With DFT (r2SCAN), we obtain for C54 RuAl2 an energy separation ΔE to the next valence band of 1.08 eV.
With r2SCAN+rVV10, we obtain for C22H28F2O9 (space group C2) an energy separation ΔE to the next valence band of 0.00 eV.
Calculations on AgHP2O6 (space group C2/c) with r2SCAN+rVV10 yield an energy separation ΔE to the next valence band of 0.45 eV.
Calculations on K3InAs2 (space group Ibam) with r2SCAN+rVV10 yield an energy separation ΔE to the next valence band of 0.00 eV.
With r2SCAN+rVV10, we obtain for Sr2ZnAs2 (space group Ibam) an energy separation ΔE to the next valence band of 0.00 eV.
Calculations on Ce(IO3)2F2 (space group Pna21) with DFT (r2SCAN) yield an energy separation ΔE to the next valence band of 0.00 eV.
Calculations on Na2BaPbCl6 (space group R3) with r2SCAN+rVV10 yield an energy separation ΔE to the next valence band of 0.56 eV.
With DFT (r2SCAN), we obtain for CdHfTeO6 (space group P-31c) an energy separation ΔE to the next valence band of 0.04 eV.
Calculations on C9H13N3O (space group P-1) with r2SCAN+rVV10 yield an energy separation ΔE to the next valence band of 0.05 eV.
With r2SCAN+rVV10, we obtain for CsCeCl5 (space group C2/c) an energy separation ΔE to the next valence band of 0.00 eV.
Calculations on RbPb2YCl8 (space group P2/m) with r2SCAN+rVV10 yield an energy separation ΔE to the next valence band of 0.11 eV.
Calculations on K2FeC4O4 (space group Fddd) with DFT (r2SCAN) yield an energy separation ΔE to the next valence band of 0.00 eV.
With DFT (r2SCAN), we obtain for NaTlCO3 (space group C2/m) an energy separation ΔE to the next valence band of 0.43 eV.
With DFT (r2SCAN), we obtain for NbP2S8 (space group P-4n2) an energy separation ΔE to the next valence band of 0.00 eV.
With DFT (r2SCAN), we obtain for CsZrBS4 (space group P21/m) an energy separation ΔE to the next valence band of 0.47 eV.
With DFT (r2SCAN), we obtain for BaMgB2O5 (space group C2) an energy separation ΔE to the next valence band of 0.42 eV.